We ran DFT (r2SCAN) on skutterudite Co2Ge3S3 in R-3 and found that its density is 5.60 g/cm³, its energy above competing phases is -72 meV/atom and its cohesive energy is 4.16 eV/atom. Experimentally, CoGe1.5S1.5 (alloy, skutterudite-type, ordered anions, R3) has a density of 5.57 g/cm³ (298 K, X-ray density).
We ran DFT (r2SCAN) on Hf2Co3Ni4 in C2/m and found that its density is 11.28 g/cm³, its energy above competing phases is 17 meV/atom, its cohesive energy is 5.41 eV/atom and its states at Fermi level is 0.65 per eV per atom.
We ran r2SCAN+rVV10 on AgZn₂GaSe₄ in I-42m and found that its density is 5.52 g/cm³, its energy above competing phases is 9 meV/atom and its cohesive energy is 3.20 eV/atom.
When Ba₂La₂Se₅ in Cmce is calculated with DFT (r2SCAN), the density is 5.69 g/cm³, the energy above competing phases is 14 meV/atom and the cohesive energy is 5.10 eV/atom.